Q: What does rVV10 give for Zr4Te4SSe3 (Cm, #8)?
A: The formation energy is -1.1 eV/atom.

Task: estimate the rMS-RPBEl result for SnPt2S2TeSe3 (Cm, #8) (remark: doubtful: it includes the strain energy of another functional's geometry).
Answer: formation energy -0.3 eV/atom

Q: What does MACE-MPA-0 (machine-learned potential) give for MgCd2Nd (Fm-3m, #225)?
A: The formation energy is -0.3 eV/atom.

Q: What does TM give for CsLiCdS2 (I-4m2, #119)?
A: The formation energy is -1.2 eV/atom.

Q: What does PBEsol give for Zr2Ti3VO2 (Imm2, #44)?
A: The formation energy is -1.4 eV/atom.

Q: What does MACE-MPA-0 (machine-learned potential) give for HfSnSi2CGe3 (Cm)?
A: The formation energy is 0.2 eV/atom.

Q: What does r2SCAN give for ZnAlNO (Pmc21, #26)?
A: The formation energy is -1.7 eV/atom.

Q: What does LDA give for Ag3Au5 (Amm2, #38) (remark: doubtful: it includes the strain energy of another functional's geometry)?
A: The formation energy is 0.0 eV/atom.

Task: estimate the r2SCAN result for Sr2Al3Sn (R-3m, #166).
Answer: formation energy -0.4 eV/atom

Task: estimate the r2SCAN result for AuAs (I4/mmm, #139).
Answer: formation energy 0.1 eV/atom

Q: What does LDA give for Cu3PS4 (I-42m, #121) (remark: doubtful: it includes the strain energy of another functional's geometry)?
A: The formation energy is -0.4 eV/atom.

Q: What does HSE06 give for CsNa2Sb (Fm-3m, #225)?
A: The formation energy is -0.4 eV/atom.